DFT results

Interstitial Ti in diamond-cubic Ge (space group Fd-3m) (at the measured lattice, charge +1, spin 3/2, about Td symmetry, nucleus: Ti with 10 Ge at 2.57 to 2.88 Å, part of the defect and with the most spin) was studied in HSE06 (remark: transition-metal guests' couplings missed their lab check; much of the isotropic part may be the PAW potential's error; the orbital term is left out, and may be large), where its principal titanium-47 hyperfine parameter closest to zero equals 17.9 MHz, its ⁴⁷Ti hyperfine matrix eigenvalue with the second-largest absolute value equals 17.9 MHz, its principal titanium-47 hyperfine parameter of greatest magnitude equals 17.9 MHz and its core contribution to A_iso(⁴⁷Ti) equals 30.8 MHz.
substitutional nitrogen (N_O) near the interface in an amorphous Al2O3-on-InGaZn4O7 stack, both layers amorphous (0.3 Å from interface 1 in a-Al2O3, coordinated by 1 Al, 1 Ga and 2 Zn) was studied in HISS (remark: one site in one model; shallow levels aren't counted; includes a wider rearrangement of the stack; a more oxidized form may be more stable; a charge that is stable in HSE06 wasn't tried in r2SCAN), where its preferred charge state for a Fermi level at the valence band top of amorphous InGaZn4O7 equals 5 e and its stable charge state at the CBM of amorphous InGaZn4O7 equals -1 e.